Computed values

## InGaZnO4 (amorphous), Zn atom (neighbours O at 1.90, 1.96 and 1.98 Å; nearest metal Zn at 3.14 Å; 2.8 Å from the defect) at interstitial H (charge +1; as a hydroxyl; nearest metals Zn at 2.3 Å, Ga at 2.4 Å, Zn at 2.8 Å, In at 3.0 Å and Ga at 3.1 Å)
HSE06 on r2SCAN geometries results
remark: such values missed their lab check; a learned potential made the glass; the structure isn't a minimum in HSE06; includes a lasting rearrangement of the glass
electric quadrupole interaction constant C_Q(⁶⁷Zn): 34.0 MHz
electric field gradient asymmetry parameter: 0.66